Computed values

With r2SCAN, we obtain for oxygen-site carbon next to zirconium-site strontium (C_O–Sr_Zr) in monoclinic zirconia (charge +2, on the O site with 3 Zr at 2.05 to 2.16 Å, atom: Sr with 6 O at 2.34 to 2.48 Å and 1 C at 2.95 Å, part of the defect) a Bader charge of Sr (ground state) of 1.58 e.